{"formula": "CsPdBr3", "sg": "C2/m, No. 12", "xc": "PET-OMat-S (machine-learned potential)", "heat of formation [eV atom⁻¹]": -1.1}
{"formula": "VO2", "sg": "Cmcm, No. 63", "xc": "TPSS", "remark": "doubtful: it includes the strain energy of another functional's geometry", "heat of formation [eV atom⁻¹]": -2.3, "experimental value": "VO2 (alpha, monoclinic, P21/c): formation enthalpy = -717.6 kJ/mol (298 K)"}
{"formula": "Ba2SrCaO4", "sg": "P4/mmm, No. 123", "xc": "SevenNet-0 (machine-learned potential)", "heat of formation [eV atom⁻¹]": -2.6}
{"formula": "TiPdGe", "sg": "P63mc, No. 186", "xc": "DFT-PBEsol", "heat of formation [eV atom⁻¹]": -0.7}
{"formula": "Ti4WGe3", "sg": "I4/mcm", "xc": "r²SCAN+SOC", "remark": "doubtful: it includes the strain energy of another functional's geometry", "heat of formation [eV atom⁻¹]": -0.6}
{"formula": "Sb6S4Te5", "sg": "C2/m", "xc": "PET-MAD-S 1.6+D3(BJ) (machine-learned potential)", "heat of formation [eV atom⁻¹]": -0.2}
{"formula": "Zr2VAuN", "sg": "P4/mmm", "xc": "DFT (LDA)", "remark": "doubtful: it includes the strain energy of another functional's geometry", "heat of formation [eV atom⁻¹]": -1.1}
{"formula": "Ti2Nb4Ni9", "sg": "Cm", "xc": "DFT-HSE06", "remark": "doubtful: it includes the strain energy of another functional's geometry", "heat of formation [eV atom⁻¹]": -0.1}